We ran r2SCAN meta-GGA on Ca,Mo-codoped polar orthorhombic ZrO₂ (Pca2₁) with 3.12% Ca and 3.12% Mo on the cation sites (stress-free, one quasi-random Zr30CaMoO64 cell, uniform polarization reversal with oxygen crossing the cation planes, through Pbcm) (remark: the same calculation in r2SCAN+rVV10 missed its lab check; real films switch at far lower fields) and found that its intrinsic coercive field from the path's steepest slope (forward) is 15.0 MV/cm and its intrinsic coercive field from the path's steepest slope (backward) is 14.9 MV/cm. We ran r2SCAN meta-GGA on Sr-doped polar orthorhombic ZrO₂ (Pca2₁) with Sr on 3.12% of cation sites and charge-compensating vacancies on 1.56% of O sites (stress-free, one quasi-random Zr31SrO63 cell, uniform polarization reversal with oxygen crossing the cation planes, through Pbcm) (remark: the same calculation in r2SCAN+rVV10 missed its lab check; real films switch at far lower fields) and found that its intrinsic coercive field from the path's steepest slope (forward) is 15.2 MV/cm and its intrinsic coercive field from the path's steepest slope (backward) is 15.2 MV/cm. We ran r2SCAN meta-GGA on Be-doped polar orthorhombic ZrO₂ (Pca2₁) with Be on 3.12% of cation sites and charge-compensating vacancies on 1.56% of O sites (stress-free, one quasi-random Zr31BeO63 cell, uniform polarization reversal through the tetragonal structure) (remark: the same calculation in r2SCAN+rVV10 missed its lab check; real films switch at far lower fields) and found that its intrinsic coercive field from the path's steepest slope (forward) is 8.4 MV/cm and its intrinsic coercive field from the path's steepest slope (backward) is 17.7 MV/cm. We ran r2SCAN meta-GGA on wurtzite GaN with Sc on 16.7% of the cation sites ((0001) film at +2% biaxial strain, one quasi-random Ga40Sc8N48 cell, uniform polarization reversal through the layered hexagonal structure) (remark: the same calculation in r2SCAN+rVV10 missed its lab check; real films switch at far lower fields) and found that its intrinsic coercive field from the path's steepest slope (forward) is 28.4 MV/cm and its intrinsic coercive field from the path's steepest slope (backward) is 28.6 MV/cm. We ran DFT (PBEsol) on Bi-doped polar orthorhombic HfO₂ (Pca2₁) with Bi on 6.25% of cation sites and charge-compensating vacancies on 1.56% of O sites (stress-free, one quasi-random Hf30Bi2O63 cell, uniform polarization reversal with oxygen crossing the cation planes, through Pbcm) (remark: the same calculation in r2SCAN+rVV10 missed its lab check; real films switch at far lower fields) and found that its intrinsic coercive field from the path's steepest slope (forward) is 19.1 MV/cm and its intrinsic coercive field from the path's steepest slope (backward) is 16.8 MV/cm. When silicon-doped HfO₂ in the polar Pca2_1 phase, Si on 3.12% of cation sites (stress-free, one quasi-random Hf31SiO64 cell, uniform polarization reversal through the tetragonal structure) is calculated with DFT (PBEsol) (remark: the same calculation in r2SCAN+rVV10 missed its lab check; real films switch at far lower fields), the intrinsic coercive field from the path's steepest slope (forward) is 12.8 MV/cm and the intrinsic coercive field from the path's steepest slope (backward) is 12.7 MV/cm. We ran DFT (PBEsol) on polar orthorhombic (Pca21) HfO2 with Mg on 3.12% of the cation sites and compensating vacancies on 1.56% of the O sites ((111) film at +3% biaxial strain, one quasi-random Hf31MgO63 cell, uniform polarization reversal with oxygen crossing the cation planes, through Pbcm) (remark: the same calculation in r2SCAN+rVV10 missed its lab check; real films switch at far lower fields) and found that its intrinsic coercive field from the path's steepest slope (forward) is 19.3 MV/cm and its intrinsic coercive field from the path's steepest slope (backward) is 18.4 MV/cm. We ran r2SCAN meta-GGA on wurtzite AlN co-doped with Mg (12.5% of cation sites) and Hf (12.5% of cation sites) (stress-free, one quasi-random Al36Mg6Hf6N48 cell, uniform polarization reversal through the layered hexagonal structure) (remark: the same calculation in r2SCAN+rVV10 missed its lab check; real films switch at far lower fields) and found that its intrinsic coercive field from the path's steepest slope (forward) is 17.7 MV/cm and its intrinsic coercive field from the path's steepest slope (backward) is 17.9 MV/cm. When wurtzite GaN co-doped with Zn (8.33% of cation sites) and Zr (8.33% of cation sites) (stress-free, one quasi-random Ga40Zn4Zr4N48 cell, uniform polarization reversal through the layered hexagonal structure) is calculated with DFT-LDA (remark: the same calculation in r2SCAN+rVV10 missed its lab check; real films switch at far lower fields), the intrinsic coercive field from the path's steepest slope (forward) is 31.0 MV/cm and the intrinsic coercive field from the path's steepest slope (backward) is 30.5 MV/cm. We ran DFT (PBEsol) on polar orthorhombic (Pca21) HfO2 with Ba on 3.12% of the cation sites and compensating vacancies on 1.56% of the O sites (stress-free, one quasi-random Hf31BaO63 cell, uniform polarization reversal with the polar and spacer layers swapping roles) (remark: the same calculation in r2SCAN+rVV10 missed its lab check; another path to the same state is lower; real films switch at far lower fields) and found that its intrinsic coercive field from the path's steepest slope (forward) is 15.8 MV/cm and its intrinsic coercive field from the path's steepest slope (backward) is 13.6 MV/cm. When tin-doped Hf₀.₅Zr₀.₅O₂ in the polar Pca2_1 phase, Sn on 6.25% of cation sites (stress-free, one quasi-random Hf15Zr15Sn2O64 cell, uniform polarization reversal with oxygen crossing the cation planes, through Pbcm) is calculated with DFT (PBEsol) (remark: the same calculation in r2SCAN+rVV10 missed its lab check; real films switch at far lower fields), the intrinsic coercive field from the path's steepest slope (forward) is 15.5 MV/cm and the intrinsic coercive field from the path's steepest slope (backward) is 15.6 MV/cm. We ran DFT-LDA on Y,Ta-codoped polar orthorhombic HfO₂ (Pca2₁) with 6.25% Y and 6.25% Ta on the cation sites (stress-free, one quasi-random Hf28Y2Ta2O64 cell, uniform polarization reversal with the polar and spacer layers swapping roles) (remark: the same calculation in r2SCAN+rVV10 missed its lab check; another path to the same state is lower; real films switch at far lower fields) and found that its intrinsic coercive field from the path's steepest slope (forward) is 19.4 MV/cm and its intrinsic coercive field from the path's steepest slope (backward) is 19.4 MV/cm. We ran r2SCAN+rVV10 on cerium-doped Hf₀.₅Zr₀.₅O₂ in the polar Pca2_1 phase, Ce on 25% of cation sites (stress-free, one quasi-random Hf12Zr12Ce8O64 cell, uniform polarization reversal with oxygen crossing the cation planes, through Pbcm) (remark: this method missed its lab check; real films switch at far lower fields) and found that its intrinsic coercive field from the path's steepest slope (forward) is 12.9 MV/cm and its intrinsic coercive field from the path's steepest slope (backward) is 13.2 MV/cm. We ran r2SCAN+rVV10 on Sc-doped polar orthorhombic ZrO₂ (Pca2₁) with Sc on 6.25% of cation sites and charge-compensating vacancies on 1.56% of O sites ((001) film at +2% biaxial strain, one quasi-random Zr30Sc2O63 cell, uniform polarization reversal with oxygen crossing the cation planes, through Pbcm) (remark: this method missed its lab check; real films switch at far lower fields) and found that its intrinsic coercive field from the path's steepest slope (forward) is 14.3 MV/cm and its intrinsic coercive field from the path's steepest slope (backward) is 14.1 MV/cm. When Ga-doped polar orthorhombic Hf₀.₅Zr₀.₅O₂ (Pca2₁) with Ga on 6.25% of cation sites and charge-compensating vacancies on 1.56% of O sites ((001) film at -3% biaxial strain, one quasi-random Hf15Zr15Ga2O63 cell, uniform polarization reversal through the tetragonal structure) is calculated with r2SCAN meta-GGA (remark: the same calculation in r2SCAN+rVV10 missed its lab check; real films switch at far lower fields), the intrinsic coercive field from the path's steepest slope (forward) is 10.8 MV/cm and the intrinsic coercive field from the path's steepest slope (backward) is 9.2 MV/cm. When Gd-doped wurtzite GaN with Gd on 16.7% of cation sites (stress-free, one quasi-random Ga40Gd8N48 cell, uniform polarization reversal through the layered hexagonal structure) is calculated with r2SCAN meta-GGA (remark: the same calculation in r2SCAN+rVV10 missed its lab check; real films switch at far lower fields), the intrinsic coercive field from the path's steepest slope (forward) is 30.5 MV/cm and the intrinsic coercive field from the path's steepest slope (backward) is 30.0 MV/cm.